crystal & symmetry & case & theory & result \\
\hline
Cd3SSe2 & Immm & (001) surface, 17.7 Å film & DFT-LDA & WF 5.3 eV \\
L12 NiAu3 & Pm-3m & (111) surface, 6.8 Å film & GGA-PBEsol & mean nearest-neighbour (NN) spacing 2.729 Å; geometric slab thickness excluding atomic radii 4.645 Å; separation of the closest pair of atoms 2.682 Å \\
(010) monoclinic SnCuNiCo surface & P2_1/m, #11 & 4.3-Å-thick slab & r2SCAN meta-GGA & WF 4.6 eV \\
monoclinic TiGeO4 & P2_1/c, #14 & - & r2SCAN0 & computed bandgap energy 4.3 eV \\